Relaxed structures from a DFT study of these cases:
- a Ge dangling bond (backed by two Si and one Ge) with P in place of the Ge near the interface of SiO2 on relaxed Si0.5Ge0.5(001)
- a Ge dangling bond (backed by two Si and one Ge) near the interface of SiO2 on relaxed Si0.5Ge0.5(001)

They can include metastable forms and reference structures, such as a clean host or a free molecule. Learned potentials proposed many of the starting structures, and made any amorphous part.

A periodic cell (Ge46H3O72PSi89, charge -2), relaxed in r2SCAN:
211
Lattice="11.1006 0 0 0 11.1006 0 0.0499 0.6202 30.3851" pbc="T T T"
O 10.424 5.551 0.14
O 10.949 0.381 0.331
O 5.36 9.191 0.421
O 3.523 10.978 0.44
Ge 1.686 7.344 0.542
Ge 6.632 1.173 0.557
Si 4.696 4.801 0.732
Si 0.962 1.488 0.814
Si 6.612 6.317 0.769
Si 9.928 10.296 0.845
Si 9.515 4.46 0.94
Si 5.841 8.317 1.74
Si 2.71 0.336 1.837
Ge 5.617 2.95 1.95
Si 2.857 5.747 1.912
Ge 0.095 8.592 1.971
Si 8.227 0.176 2.075
Ge 10.975 3.048 2.13
Si 8.189 5.665 2.352
Ge 4.113 1.601 3.319
Si 1.456 4.396 3.336
Ge 4.233 7.195 3.263
Si 6.975 9.751 3.326
Si 1.544 9.916 3.326
Ge 9.721 7.191 3.392
Ge 9.593 1.583 3.491
Si 6.935 4.179 3.581
Ge 0.034 0.128 4.719
Si 2.773 3.008 4.727
Ge 0.027 5.725 4.749
Si 2.854 8.552 4.716
Ge 5.524 11.185 4.663
Ge 5.503 5.678 4.763
Si 8.356 8.536 4.793
Si 8.319 2.932 4.947
Ge 1.424 1.579 6.122
Ge 1.461 7.145 6.119
Ge 6.982 7.087 6.138
Si 4.144 9.895 6.142
Ge 6.926 1.468 6.179
Si 4.088 4.345 6.167
Si 9.714 4.362 6.189
Si 9.71 9.897 6.159
Ge 0.022 2.988 7.535
Ge 5.532 2.97 7.518
Si 2.749 5.698 7.522
Si 8.332 5.693 7.539
Ge 0.023 8.539 7.527
Ge 5.564 8.544 7.508
Si 2.776 11.244 7.502
Si 8.336 11.217 7.538
Ge 4.113 1.56 8.92
Ge 9.683 1.559 8.91
Si 1.427 4.34 8.926
Si 6.976 4.322 8.912
Ge 4.123 7.118 8.889
Ge 9.677 7.12 8.921
Si 1.437 9.895 8.92
Si 6.975 9.884 8.919
Si 2.78 2.999 10.291
Si 8.336 2.975 10.277
Ge 5.529 5.681 10.265
Ge 11.08 5.668 10.289
Si 2.785 8.527 10.284
Si 8.308 8.538 10.286
Ge 5.568 11.25 10.289
Ge 11.116 11.245 10.299
Ge 1.442 1.587 11.694
Ge 6.99 1.588 11.697
Si 4.118 4.346 11.689
Si 9.667 4.313 11.689
Ge 1.419 7.075 11.663
Ge 6.943 7.107 11.661
Si 4.15 9.886 11.659
Si 9.661 9.893 11.659
Si 8.283 5.673 13.011
Ge 11.051 8.486 12.98
Si 2.827 11.255 13.02
Ge 11.115 3.003 13.098
Ge 5.596 3.07 13.068
Si 2.731 5.636 13.085
Ge 5.521 8.521 13.073
Si 8.348 11.264 13.066
Si 1.368 9.883 14.262
Ge 4.229 1.597 14.42
Ge 9.661 7.014 14.399
Ge 4.039 7.093 14.446
Si 7 9.868 14.412
Ge 9.683 1.61 14.497
Si 6.937 4.472 14.531
Si 1.413 4.303 14.579
Si 2.586 8.509 15.715
Si 8.357 8.485 15.756
Ge 0.06 11.215 15.764
Ge 5.708 11.276 15.813
Si 2.79 2.868 15.904
Si 8.362 3.13 15.864
Ge 5.479 5.848 15.94
Ge 11.053 5.698 15.964
Si 10.175 9.4 16.945
Ge 3.725 10.251 16.854
Si 1.979 0.839 16.97
Si 0.786 7.717 17.081
Si 7.162 1.595 17.165
Si 4.217 4.248 17.225
Si 6.923 7.325 17.228
P 9.884 4.077 17.318
O 8.377 0.94 18.097
O 7.602 6.192 18.177
O 6.382 8.459 18.317
H 3.906 9.851 18.315
Si 5.467 2.601 18.392
O 3.311 5.06 18.391
O 9.802 9.837 18.507
O 1.794 0.73 18.644
O 4.312 1.476 18.735
O 1.025 7.597 18.735
Si 8.79 5.356 18.859
Si 8.925 11.002 19.199
Si 2.909 1.496 19.533
O 9.827 6.443 19.501
Si 2.411 4.546 19.633
O 0.918 5.125 19.575
O 2.3 2.966 19.673
Si 0.307 6.602 19.786
Si 6.571 9.091 19.788
O 5.975 3.037 19.883
O 7.606 10.326 19.867
O 8.091 4.576 20.125
O 9.859 0.662 20.312
O 5.13 9.614 20.356
Si 6.674 4.155 20.79
O 5.626 5.389 20.908
O 7.095 7.963 20.856
O 3.217 0.948 21.013
O 3.028 4.975 21.061
O 3.921 7.399 21.092
O 0.576 7.101 21.303
Si 4.241 5.885 21.562
Si 4.343 8.883 21.573
Si 10.445 11.399 21.78
O 9.951 9.885 22.025
O 0.95 11.4 22.023
O 3.042 9.69 22.065
O 6.903 3.484 22.242
Si 2.546 11.232 22.219
Si 6.868 7.937 22.458
O 5.446 8.679 22.771
O 9.812 1.284 22.888
Si 0.519 6.868 22.893
O 6.889 6.428 23.016
O 4.245 5.79 23.184
O 10.984 5.438 23.288
O 8.032 8.673 23.257
Si 9.563 9.096 23.364
O 1.972 7.009 23.573
O 10.64 7.939 23.582
O 3.082 0.646 23.659
Si 6.541 3.045 23.751
O 5.134 2.267 23.877
O 7.636 1.963 24.241
Si 9.248 1.962 24.235
O 9.729 3.477 24.257
Si 3.215 6.312 24.324
Si 7.146 5.908 24.531
Si 10.082 4.997 24.556
Si 4.038 1.422 24.716
O 6.558 4.399 24.661
O 8.743 5.879 24.735
O 9.582 10.011 24.658
O 2.757 5.054 25.212
O 3.915 7.407 25.28
O 3.121 2.485 25.504
O 9.764 1.258 25.597
O 6.485 6.962 25.576
O 4.714 11.541 25.83
O 10.903 5.129 25.931
Si 10.138 10.818 25.899
O 0.645 10.648 26.018
Si 3.166 3.902 26.262
Si 5.158 7.576 26.308
O 5.244 9.137 26.739
O 4.603 4.188 26.936
Si 4.504 10.542 27.112
O 9.467 10.232 27.248
O 2.908 10.312 27.277
Si 1.435 10.922 27.412
O 2.143 3.868 27.483
Si 10.619 5.06 27.518
O 4.935 6.697 27.646
O 1.364 1.402 27.674
O 9.113 5.568 27.839
O 10.804 3.528 28.06
Si 5.153 5.153 28.114
O 6.708 4.738 28.244
O 0.589 6.052 28.226
Si 1.177 2.872 28.291
O 5.013 11.139 28.542
Si 10.164 9.699 28.613
O 0.626 10.178 28.595
O 10.223 8.103 28.757
Si 7.974 5.413 28.982
Si 0.18 7.055 29.444
O 4.412 4.979 29.537
H 7.396 2.297 29.693
O 7.437 6.808 29.651
O 1.58 2.841 29.841
O 9.333 10.327 29.835
O 8.575 4.448 30.151
Si 5.047 11.27 30.198
H 2.756 8.951 30.363

A periodic cell (Ge46H3O72PSi89, charge -1, net moment 1 μB), relaxed in r2SCAN:
211
Lattice="11.1006 0 0 0 11.1006 0 0.0499 0.6202 30.3851" pbc="T T T"
O 10.431 5.554 0.142
O 10.955 0.381 0.33
O 5.369 9.194 0.417
O 3.531 10.976 0.444
Ge 6.637 1.174 0.544
Ge 1.687 7.341 0.522
Si 4.697 4.799 0.719
Si 0.967 1.489 0.805
Si 6.616 6.317 0.758
Si 9.932 10.294 0.832
Si 9.518 4.46 0.928
Si 5.847 8.318 1.73
Si 2.712 0.337 1.831
Ge 5.621 2.947 1.938
Si 2.855 5.751 1.903
Ge 0.102 8.587 1.958
Si 8.231 0.177 2.066
Ge 10.978 3.048 2.121
Si 8.191 5.663 2.344
Ge 4.118 1.602 3.31
Si 1.454 4.396 3.328
Ge 4.234 7.198 3.253
Si 6.976 9.755 3.319
Si 1.538 9.916 3.319
Ge 9.724 7.191 3.378
Ge 9.596 1.586 3.479
Si 6.933 4.18 3.571
Ge 0.034 0.134 4.715
Si 2.777 3.006 4.724
Ge 0.028 5.728 4.741
Si 2.855 8.549 4.714
Ge 5.525 11.19 4.661
Ge 5.504 5.686 4.758
Si 8.36 8.537 4.786
Si 8.321 2.933 4.942
Ge 1.425 1.579 6.116
Ge 1.458 7.144 6.113
Ge 6.984 7.091 6.13
Si 4.149 9.895 6.138
Ge 6.926 1.471 6.174
Si 4.096 4.347 6.161
Si 9.72 4.363 6.182
Si 9.715 9.898 6.152
Ge 0.027 2.986 7.534
Ge 5.534 2.968 7.518
Si 2.752 5.702 7.524
Si 8.332 5.698 7.537
Ge 0.025 8.538 7.526
Ge 5.569 8.54 7.508
Si 2.778 11.25 7.504
Si 8.337 11.219 7.539
Ge 4.118 1.561 8.92
Ge 9.69 1.558 8.907
Si 1.424 4.342 8.927
Si 6.973 4.324 8.91
Ge 4.13 7.118 8.889
Ge 9.681 7.122 8.919
Si 1.435 9.896 8.92
Si 6.975 9.883 8.92
Si 2.781 2.994 10.296
Si 8.339 2.972 10.28
Ge 5.532 5.688 10.273
Ge 11.08 5.671 10.293
Si 2.787 8.524 10.289
Si 8.309 8.535 10.291
Ge 11.116 11.248 10.306
Ge 5.567 11.253 10.296
Ge 1.439 1.59 11.701
Ge 6.989 1.59 11.7
Si 4.124 4.345 11.691
Si 9.672 4.311 11.693
Ge 1.417 7.076 11.666
Ge 6.941 7.112 11.669
Si 4.152 9.885 11.666
Si 9.663 9.893 11.663
Si 8.285 5.674 13.021
Ge 11.053 8.485 12.989
Si 2.828 11.259 13.033
Ge 11.112 2.999 13.11
Ge 5.594 3.062 13.076
Si 2.731 5.64 13.092
Ge 5.519 8.518 13.084
Si 8.348 11.266 13.075
Si 1.368 9.883 14.271
Ge 4.231 1.593 14.429
Ge 9.666 7.013 14.405
Si 7.001 9.866 14.418
Ge 9.683 1.607 14.507
Si 6.935 4.467 14.534
Ge 4.041 7.091 14.456
Si 1.41 4.304 14.585
Si 2.588 8.506 15.724
Si 8.356 8.479 15.762
Ge 0.056 11.212 15.776
Ge 5.704 11.271 15.823
Si 2.79 2.863 15.909
Si 8.364 3.126 15.873
Ge 5.48 5.846 15.95
Ge 11.052 5.696 15.976
Ge 3.723 10.248 16.864
Si 1.977 0.837 16.98
Si 10.17 9.397 16.956
Si 0.787 7.716 17.092
Si 7.162 1.593 17.176
Si 4.215 4.246 17.236
Si 6.924 7.323 17.239
P 9.884 4.076 17.326
O 8.38 0.928 18.088
O 7.602 6.183 18.176
O 6.383 8.459 18.317
H 3.909 9.848 18.324
Si 5.464 2.596 18.407
O 3.304 5.061 18.387
O 9.794 9.828 18.513
O 1.792 0.727 18.647
O 4.307 1.472 18.736
O 1.025 7.6 18.739
Si 8.789 5.357 18.873
Si 8.922 10.999 19.206
Si 2.904 1.495 19.541
O 9.827 6.448 19.5
Si 2.407 4.548 19.635
O 0.915 5.128 19.571
O 2.297 2.967 19.66
Si 0.307 6.605 19.794
Si 6.565 9.091 19.794
O 5.979 3.035 19.889
O 7.595 10.331 19.864
O 8.091 4.574 20.131
O 9.858 0.663 20.309
O 5.122 9.611 20.352
Si 6.673 4.155 20.802
O 5.623 5.387 20.906
O 7.093 7.965 20.857
O 3.212 0.953 21.02
O 3.028 4.972 21.059
O 3.918 7.398 21.09
O 0.579 7.104 21.306
Si 4.239 5.885 21.565
Si 4.337 8.881 21.574
Si 10.44 11.398 21.78
O 9.948 9.881 22.016
O 0.944 11.403 22.024
O 3.035 9.69 22.06
Si 2.54 11.231 22.224
O 6.902 3.484 22.25
Si 6.865 7.94 22.462
O 5.441 8.681 22.769
O 9.797 1.279 22.883
Si 0.521 6.872 22.898
O 6.886 6.43 23.017
O 4.243 5.79 23.184
O 10.989 5.439 23.286
O 8.028 8.678 23.258
Si 9.561 9.098 23.361
O 1.974 7.017 23.576
O 10.636 7.94 23.582
O 3.079 0.643 23.662
Si 6.538 3.046 23.761
O 5.129 2.272 23.881
Si 9.242 1.963 24.232
O 9.722 3.478 24.237
O 7.63 1.962 24.251
Si 3.214 6.316 24.325
Si 10.081 4.993 24.547
Si 7.148 5.909 24.532
O 9.587 10.021 24.649
Si 4.033 1.423 24.716
O 6.558 4.402 24.666
O 8.745 5.88 24.732
O 2.752 5.057 25.212
O 3.919 7.407 25.281
O 3.112 2.483 25.505
O 9.771 1.265 25.594
O 6.491 6.965 25.578
O 4.71 11.543 25.831
O 10.901 5.111 25.925
Si 10.142 10.824 25.892
O 0.648 10.651 26.018
Si 3.161 3.903 26.256
Si 5.163 7.578 26.306
O 5.247 9.138 26.742
O 4.599 4.187 26.932
Si 4.504 10.541 27.108
O 9.467 10.235 27.239
O 2.91 10.309 27.286
Si 1.437 10.92 27.413
O 2.14 3.87 27.482
Si 10.618 5.051 27.51
O 4.94 6.699 27.646
O 1.367 1.398 27.686
O 9.113 5.564 27.835
O 10.803 3.526 28.069
Si 5.15 5.153 28.105
O 6.704 4.731 28.248
O 0.585 6.051 28.217
Si 1.178 2.872 28.289
O 5.016 11.143 28.539
Si 10.161 9.7 28.602
O 0.624 10.171 28.595
O 10.214 8.104 28.758
Si 7.973 5.41 28.973
Si 0.174 7.054 29.43
O 4.408 4.982 29.531
O 7.44 6.806 29.646
H 7.404 2.306 29.686
O 1.587 2.847 29.842
O 9.332 10.329 29.828
O 8.575 4.449 30.148
Si 5.05 11.271 30.188
H 2.762 8.956 30.366

A periodic cell (Ge46H3O72PSi89), relaxed in r2SCAN:
211
Lattice="11.1006 0 0 0 11.1006 0 0.0499 0.6202 30.3851" pbc="T T T"
O 10.435 5.556 0.141
O 10.957 0.374 0.325
O 5.373 9.191 0.41
O 3.536 10.967 0.443
Ge 6.641 1.166 0.527
Ge 1.686 7.333 0.499
Si 4.697 4.792 0.702
Si 6.619 6.309 0.742
Si 0.969 1.485 0.79
Si 9.934 10.286 0.815
Si 9.521 4.457 0.913
Si 5.851 8.31 1.714
Si 2.712 0.332 1.819
Ge 5.625 2.939 1.919
Si 2.853 5.747 1.887
Ge 0.105 8.578 1.939
Si 8.233 0.17 2.051
Ge 10.979 3.043 2.105
Si 8.192 5.655 2.33
Ge 4.231 7.192 3.237
Ge 4.122 1.597 3.294
Si 1.452 4.39 3.313
Si 6.976 9.751 3.305
Si 1.532 9.91 3.307
Ge 9.726 7.185 3.358
Ge 9.597 1.582 3.461
Si 6.929 4.176 3.556
Ge 5.526 11.188 4.65
Ge 0.032 0.133 4.703
Si 2.78 2.998 4.714
Ge 0.027 5.724 4.726
Ge 5.504 5.685 4.745
Si 2.853 8.541 4.705
Si 8.363 8.532 4.773
Si 8.321 2.928 4.93
Ge 1.424 1.572 6.103
Si 4.105 4.341 6.148
Ge 1.453 7.134 6.1
Ge 6.984 7.087 6.115
Si 4.154 9.888 6.126
Si 9.72 9.893 6.139
Ge 6.925 1.467 6.161
Si 9.726 4.357 6.168
Ge 0.031 2.976 7.528
Ge 5.536 2.957 7.514
Si 2.754 5.7 7.521
Si 8.332 5.696 7.531
Ge 0.029 8.528 7.52
Ge 5.573 8.528 7.502
Si 2.78 11.247 7.501
Si 8.337 11.214 7.534
Ge 4.123 1.554 8.916
Ge 9.697 1.551 8.9
Si 1.419 4.338 8.923
Si 6.969 4.319 8.905
Ge 4.138 7.111 8.884
Ge 9.686 7.116 8.913
Si 1.432 9.892 8.915
Si 6.973 9.877 8.915
Si 2.783 2.982 10.301
Si 8.342 2.962 10.283
Ge 5.535 5.688 10.28
Ge 11.081 5.671 10.297
Si 2.789 8.513 10.292
Si 8.31 8.526 10.296
Ge 11.116 11.247 10.311
Ge 5.567 11.252 10.302
Ge 1.434 1.587 11.708
Ge 6.988 1.586 11.704
Si 4.131 4.338 11.694
Si 9.678 4.305 11.695
Ge 1.416 7.072 11.669
Ge 6.94 7.11 11.677
Si 4.155 9.878 11.67
Si 9.666 9.886 11.666
Si 8.288 5.672 13.031
Ge 11.055 8.478 13
Si 2.829 11.258 13.045
Ge 5.593 3.049 13.088
Ge 11.11 2.991 13.122
Si 2.733 5.64 13.099
Ge 5.519 8.51 13.096
Si 8.35 11.263 13.085
Si 1.37 9.879 14.282
Ge 4.233 1.583 14.441
Ge 9.672 7.006 14.413
Si 7.002 9.86 14.427
Ge 9.684 1.599 14.52
Si 6.936 4.459 14.539
Ge 4.044 7.083 14.466
Si 1.409 4.301 14.592
Si 2.591 8.499 15.734
Si 8.358 8.47 15.768
Ge 0.055 11.205 15.788
Ge 5.703 11.264 15.835
Si 2.79 2.855 15.917
Si 8.367 3.12 15.884
Ge 11.053 5.69 15.99
Ge 5.482 5.838 15.959
Ge 3.725 10.241 16.876
Si 1.977 0.83 16.989
Si 10.168 9.389 16.965
Si 0.789 7.712 17.101
Si 7.163 1.588 17.188
Si 4.215 4.241 17.248
Si 6.926 7.317 17.249
P 9.886 4.071 17.333
O 8.386 0.914 18.08
O 7.606 6.172 18.172
O 6.384 8.455 18.316
H 3.914 9.84 18.333
Si 5.464 2.588 18.421
O 3.299 5.063 18.383
O 9.79 9.817 18.518
O 1.792 0.719 18.651
O 4.304 1.464 18.735
O 1.027 7.6 18.742
Si 8.791 5.354 18.885
Si 8.92 10.992 19.212
Si 2.902 1.493 19.547
O 9.829 6.449 19.496
O 2.294 2.966 19.639
Si 2.406 4.547 19.637
O 0.915 5.131 19.571
Si 0.308 6.607 19.803
Si 6.561 9.087 19.798
O 5.98 3.03 19.897
O 7.587 10.331 19.858
O 8.091 4.567 20.134
O 9.857 0.66 20.305
O 5.115 9.604 20.346
Si 6.674 4.151 20.812
O 5.625 5.384 20.905
O 7.093 7.961 20.855
O 3.21 0.957 21.024
O 3.034 4.96 21.058
O 3.913 7.391 21.085
O 0.578 7.111 21.308
Si 4.24 5.881 21.566
Si 4.331 8.875 21.572
Si 10.438 11.394 21.78
O 9.944 9.877 22.008
O 0.942 11.401 22.019
O 3.03 9.687 22.052
Si 2.537 11.227 22.225
O 6.904 3.479 22.256
Si 6.863 7.936 22.462
O 5.437 8.675 22.764
O 9.791 1.276 22.877
Si 0.522 6.878 22.903
O 6.885 6.425 23.015
O 4.243 5.787 23.184
O 10.992 5.443 23.282
O 8.026 8.675 23.256
Si 9.558 9.098 23.358
O 1.977 7.022 23.573
O 10.637 7.944 23.586
O 3.078 0.636 23.661
Si 6.538 3.041 23.767
O 5.127 2.271 23.882
Si 9.24 1.962 24.226
O 9.714 3.479 24.216
O 7.628 1.956 24.256
Si 3.214 6.315 24.324
Si 10.08 4.99 24.537
Si 7.151 5.906 24.531
O 9.583 10.03 24.64
Si 4.03 1.421 24.713
O 6.56 4.399 24.669
O 8.748 5.881 24.729
O 2.746 5.056 25.206
O 3.921 7.403 25.283
O 3.106 2.479 25.5
O 9.782 1.273 25.588
O 6.495 6.962 25.578
O 4.706 11.54 25.828
O 10.901 5.094 25.917
Si 10.144 10.829 25.883
O 0.649 10.646 26.014
Si 3.155 3.899 26.246
Si 5.167 7.575 26.303
O 5.251 9.135 26.741
O 4.594 4.184 26.923
Si 4.503 10.535 27.099
O 9.465 10.239 27.23
O 2.911 10.299 27.288
Si 1.438 10.911 27.408
O 2.138 3.867 27.476
Si 10.617 5.038 27.498
O 4.945 6.697 27.646
O 1.371 1.388 27.69
O 9.113 5.554 27.826
O 10.802 3.517 28.069
Si 5.147 5.148 28.093
O 6.698 4.72 28.248
O 0.58 6.042 28.208
Si 1.18 2.866 28.279
O 5.016 11.141 28.532
Si 10.158 9.696 28.586
O 0.622 10.162 28.59
O 10.206 8.099 28.75
Si 7.971 5.4 28.959
Si 0.167 7.048 29.411
O 4.402 4.977 29.522
O 7.443 6.799 29.637
H 7.416 2.303 29.677
O 1.59 2.846 29.836
O 9.329 10.322 29.818
O 8.575 4.444 30.141
Si 5.051 11.265 30.173
H 2.766 8.953 30.364

A periodic cell (Ge46H3O72PSi89), relaxed in HSE06:
211
Lattice="11.1006 0 0 0 11.1006 0 0.0499 0.6202 30.3851" pbc="T T T"
O 10.425 5.568 0.165
O 10.95 0.366 0.351
O 5.375 9.186 0.423
Ge 6.644 1.16 0.531
Ge 1.687 7.326 0.517
O 3.545 10.96 0.46
Si 4.701 4.799 0.727
Si 0.965 1.478 0.787
Si 6.62 6.308 0.77
Si 9.934 10.276 0.831
Si 9.518 4.462 0.931
Si 5.851 8.311 1.728
Si 2.711 0.334 1.822
Ge 5.63 2.934 1.926
Si 2.856 5.747 1.907
Ge 0.109 8.572 1.956
Si 8.232 0.165 2.06
Ge 10.986 3.044 2.11
Si 8.193 5.654 2.352
Ge 4.232 7.198 3.247
Ge 4.12 1.601 3.3
Si 1.456 4.388 3.325
Si 6.977 9.749 3.316
Si 1.535 9.915 3.314
Ge 9.727 7.187 3.374
Ge 9.597 1.583 3.464
Si 6.929 4.17 3.566
Ge 0.033 0.135 4.706
Si 2.782 3 4.723
Ge 0.028 5.722 4.734
Ge 5.505 5.687 4.749
Si 2.856 8.548 4.712
Ge 5.525 11.188 4.652
Si 8.363 8.535 4.784
Si 8.324 2.927 4.937
Ge 1.426 1.572 6.108
Ge 1.456 7.137 6.104
Ge 6.985 7.086 6.12
Si 4.155 9.893 6.132
Si 9.721 9.897 6.143
Ge 6.926 1.466 6.164
Si 4.105 4.346 6.153
Si 9.726 4.358 6.174
Ge 0.033 2.978 7.53
Ge 5.538 2.961 7.514
Si 2.756 5.703 7.524
Si 8.334 5.697 7.535
Ge 0.03 8.532 7.521
Ge 5.575 8.531 7.504
Si 2.782 11.249 7.506
Si 8.34 11.216 7.537
Ge 4.125 1.559 8.918
Ge 9.698 1.554 8.902
Si 1.422 4.341 8.924
Si 6.971 4.322 8.905
Ge 4.139 7.116 8.885
Ge 9.687 7.12 8.914
Si 1.435 9.894 8.917
Si 6.976 9.878 8.916
Si 2.784 2.987 10.301
Si 8.344 2.967 10.281
Ge 5.537 5.691 10.278
Ge 11.084 5.675 10.296
Si 2.79 8.517 10.292
Si 8.311 8.53 10.296
Ge 0.019 11.25 10.31
Ge 5.57 11.255 10.3
Ge 1.438 1.59 11.708
Ge 6.991 1.59 11.7
Si 4.132 4.343 11.691
Si 9.679 4.309 11.691
Ge 1.419 7.076 11.669
Ge 6.94 7.114 11.677
Si 4.156 9.882 11.666
Si 9.668 9.89 11.663
Si 8.291 5.674 13.026
Ge 11.057 8.482 12.997
Si 2.833 11.259 13.041
Ge 11.111 2.997 13.117
Ge 5.596 3.054 13.08
Si 2.735 5.642 13.097
Ge 5.517 8.514 13.093
Si 8.354 11.266 13.078
Si 1.375 9.882 14.276
Ge 4.236 1.587 14.433
Ge 9.671 7.011 14.408
Si 7.006 9.866 14.416
Ge 9.684 1.605 14.512
Si 6.94 4.461 14.531
Ge 4.041 7.089 14.466
Si 1.408 4.308 14.587
Si 2.584 8.505 15.732
Si 8.357 8.479 15.758
Ge 0.062 11.213 15.773
Ge 5.709 11.27 15.823
Si 2.793 2.861 15.901
Si 8.37 3.124 15.877
Ge 5.488 5.84 15.948
Ge 11.046 5.692 15.983
Ge 3.727 10.25 16.861
Si 1.985 0.841 16.973
Si 10.169 9.402 16.951
Si 0.778 7.717 17.096
Si 7.164 1.595 17.181
Si 4.216 4.24 17.23
Si 6.932 7.317 17.237
P 9.89 4.069 17.321
O 8.372 0.931 18.094
O 7.628 6.171 18.142
O 6.388 8.444 18.309
H 3.917 9.85 18.32
Si 5.458 2.591 18.403
O 3.305 5.062 18.362
O 9.79 9.841 18.496
O 1.795 0.738 18.632
O 4.303 1.467 18.717
O 1.007 7.6 18.737
Si 8.792 5.346 18.873
Si 8.917 10.998 19.209
Si 2.905 1.501 19.532
O 0.922 5.128 19.538
O 9.829 6.429 19.5
O 2.31 2.976 19.632
Si 2.413 4.554 19.616
Si 0.306 6.594 19.795
Si 6.561 9.082 19.787
O 7.592 10.318 19.846
O 5.974 3.039 19.872
O 8.077 4.566 20.114
O 9.849 0.654 20.313
O 5.116 9.604 20.325
Si 6.666 4.147 20.799
O 7.082 7.962 20.85
O 5.619 5.376 20.914
O 3.21 0.966 21.008
O 3.031 4.984 21.033
O 3.928 7.401 21.09
O 0.582 7.075 21.305
Si 4.237 5.888 21.563
Si 4.338 8.89 21.56
Si 10.447 11.401 21.784
O 3.038 9.704 22.036
O 9.974 9.883 22.026
O 0.95 11.42 22.008
O 6.902 3.464 22.235
Si 2.542 11.241 22.213
Si 6.858 7.955 22.455
O 5.443 8.71 22.752
O 9.803 1.276 22.885
Si 0.512 6.855 22.899
O 6.868 6.451 23.019
O 4.219 5.787 23.177
O 8.026 8.696 23.23
O 10.983 5.424 23.286
Si 9.561 9.091 23.355
O 1.956 7.01 23.588
O 10.616 7.917 23.564
O 3.081 0.644 23.651
Si 6.54 3.036 23.749
O 5.147 2.239 23.87
O 7.646 1.978 24.249
Si 9.255 1.954 24.238
O 9.767 3.454 24.267
Si 3.203 6.311 24.327
Si 10.079 4.983 24.548
Si 7.133 5.903 24.52
O 6.531 4.4 24.637
Si 4.042 1.412 24.707
O 8.727 5.845 24.712
O 9.583 9.985 24.66
O 2.759 5.054 25.218
O 3.92 7.399 25.277
O 3.138 2.485 25.492
O 9.762 1.234 25.593
O 6.487 6.951 25.579
O 4.699 11.528 25.829
O 10.883 5.141 25.93
Si 10.133 10.798 25.894
O 0.637 10.621 26.022
Si 3.165 3.895 26.254
Si 5.161 7.57 26.301
O 5.24 9.128 26.739
O 4.589 4.182 26.956
Si 4.497 10.528 27.102
O 9.46 10.221 27.246
O 2.905 10.301 27.292
Si 1.429 10.902 27.407
O 2.13 3.848 27.466
Si 10.607 5.043 27.509
O 4.942 6.696 27.644
O 1.351 1.38 27.671
O 9.106 5.554 27.852
O 10.793 3.513 28.045
Si 5.144 5.157 28.113
O 0.574 6.025 28.238
Si 1.164 2.855 28.263
O 6.692 4.726 28.274
O 5.01 11.124 28.539
Si 10.161 9.688 28.599
O 0.621 10.161 28.597
O 10.218 8.094 28.759
Si 7.967 5.403 28.984
Si 0.164 7.04 29.43
O 4.404 5.005 29.544
H 7.422 2.302 29.684
O 7.438 6.796 29.666
O 1.565 2.827 29.82
O 9.337 10.309 29.834
O 8.573 4.447 30.162
Si 5.052 11.254 30.18
H 2.768 8.942 30.374
